Computed values

MoIrGe (P4/nmm)
functional: DFT-PBEsol
ρ: 12.97 g/cm3
average nearest-neighbour interatomic distance: 2.566 Å
lattice parameter along the a axis: 3.745 Å
cell length c: 6.590 Å
avg. NN distance at the Mo site (12 neighbors): 2.725 Å

WIrO$_{4}$ (P$\bar{4}$2$_{1}$m)
functional: DFT (r2SCAN)
atomic volume: 11 Å³ per atom

TiCo4Al (F-43m)
functional: r2SCAN+rVV10
electronic DOS in a window of about ±0.2 eV centered on the Fermi energy: 1.069 states/eV per atom

Ni$_{3}$GeO$_{5}$ (P4/nmm)
functional: DFT (r2SCAN)
largest atomic spin magnetic moment: 1.680 Bohr magnetons

RuNiCu (P3m1)
functional: SevenNet-0 (machine-learned potential)
lowest ω$_{opt}$(Γ) (< 0 if imaginary): 99.43 cm^-1

Mg2AsTe2 (P63/mmc), at 1.5 GPa
functional: DFT-PBEsol
relative volume change: -3.715 %

KBi2 (Fd-3m)
functional: DFT-PBEsol
atomic volume: 35 Å³ per atom

MgAg$_{2}$ (Immm)
functional: PBE+D3(BJ)
remark: doubtful: it includes the strain energy of another functional's geometry
ΔE$_{f}$: -0.2 eV per atom